First-principles data

Calculations on anatase TiO2 (I41/amd) with Ge on 1.56% of the Ti sites (4.6×10²⁰ cm⁻³) (periodic array of neutral dopants, at the undoped r2SCAN lattice, no spin-orbit coupling) with LAK on r²SCAN geometries (remark: not checked against measurements) yield a number of free carriers per dopant in the host's bands of 0.00.

Calculations on AlP (space group F-43m) doped with 3.8×10²⁰ cm⁻³ Ge occupying 1.56% of the P sublattice (periodic array of neutral dopants, at the undoped r2SCAN lattice, site symmetry 3m, no spin-orbit coupling) with TASK on r²SCAN geometries (remark: not checked against measurements; another form is close in energy, and other methods may prefer it; one dopant per cell can't show mixed charge states) yield a number of free carriers per dopant in the host's bands of 0.00.

Calculations on 2H-WSe2 (space group P63/mmc) with Sn replacing 4.17% of the W atoms (6.7×10²⁰ cm⁻³) (bulk layered crystal, periodic array of neutral dopants, at the undoped r2SCAN+rVV10 lattice, site symmetry -6m2, no spin-orbit coupling) with LAK on r²SCAN+rVV10 geometries (remark: not checked against measurements; another form is close in energy, and other methods may prefer it; one dopant per cell can't show mixed charge states) yield a number of free carriers per dopant in the host's bands of 0.00.

Calculations on MgZnO2 in space group Pmc2₁ doped to 2.6×10²¹ cm⁻³ with Zr on the Zn sublattice (12.5% of sites) (ordered alloy, periodic array of neutral dopants, at the undoped r2SCAN lattice, no spin-orbit coupling) with TASK on r²SCAN geometries (remark: not checked against measurements; the host is distorted throughout the cell; one dopant per cell can't show mixed charge states) yield a number of free carriers per dopant in the host's bands of 0.00.

With LAK on r²SCAN geometries, we obtain for the P63mc phase of GaN incorporating 1.2×10²¹ P atoms per cm³ in place of 2.78% of its N atoms (periodic array of neutral dopants, at the undoped r2SCAN lattice, no spin-orbit coupling) (remark: not checked against measurements) a number of free carriers per dopant in the host's bands of 0.00.

With TASK on r²SCAN geometries, we obtain for the P63mc phase of ZnO incorporating 2.6×10²¹ Ge atoms per cm³ in place of 6.25% of its Zn atoms (periodic array of neutral dopants, at the undoped r2SCAN lattice, site symmetry m, no spin-orbit coupling) (remark: not checked against measurements; one dopant per cell can't show mixed charge states) a number of free carriers per dopant in the host's bands of 0.00.